crystal	symmetry	method	magnetic moment per atom [μB/atom]
NbSeBr	C2/m, monoclinic	r2SCAN	0.00
CsBi2F7 (cesium bismuth fluoride)	Cmmm, orthorhombic	r2SCAN	0.00
KClO4	I4_1/a, tetragonal	PBE	0.00
double perovskite Ba2MnMoO6	-	r²SCAN+U+rVV10	0.00
NaTl2BiF6 (sodium thallium bismuth fluoride)	Fm-3m, cubic	r²SCAN+rVV10	0.00
InAlF4 (indium aluminum fluoride)	P3_221, trigonal	PBE	0.00
TlTiCl3 (thallium titanium chloride)	Cmcm, orthorhombic	r²SCAN+U+rVV10	0.00
TiNi	I4/mmm	r2SCAN	0.00